ωB97M-V//ωB97X-D3(BJ) run on dissociative attachment process e + InOI → I⁻ + InO in the gas phase (remark: not checked against measurements) finished: thermochemical threshold at 0 K = -0.94 eV